Sc4Ir3Ni in I4/mmm, Ru-on-Ir substitution (site 1 of 2), 1 of 12 replaced by r2SCAN meta-GGA => DOS within ~0.4 eV of EF 0.395 states/eV per atom
(100) Cr2B surface in I4/mcm, 7.6 Å slab by DFT (PBEsol) => vacuum work function 3.94 eV [lab value: Cr2B (phase not stated): work function = 2.58 eV (298 K)]